MoSSe [Pnnm], sheet, 2-layer-thick film by HSE06+D3 => theoretical minimum direct band gap 2.127 eV